{"compound": "baddeleyite (zirconium dioxide)", "system": "Sr substitutional on Zr neighboring a N substitutional on O", "method": "r2SCAN", "remark": "N_O–Sr_Zr(0) is lower with its parts further apart", "metastable (+1/0) thermodynamic transition level above the valence band edge [eV]": 1.15}
{"compound": "rhombohedral perovskite LAO", "system": "N substitutional on O neighboring a Mg substitutional on Al", "method": "HSE06", "remark": "Mg_Al–N_O(0) is lower with its parts further apart", "metastable acceptor ionization energy (0/-1) [eV]": 1.61, "metastable (0/-1) thermodynamic transition level below the conduction band edge [eV]": 3.85}